{"formula": "the reaction CHCHCHCCHCH* → CHCHCCH* + C2H2* on Ru(10-11)", "xc": "RPBE//rev-vdW-DF2", "remark": "not checked against measurements", "energy of reaction with all species adsorbed separately [eV]": -0.30}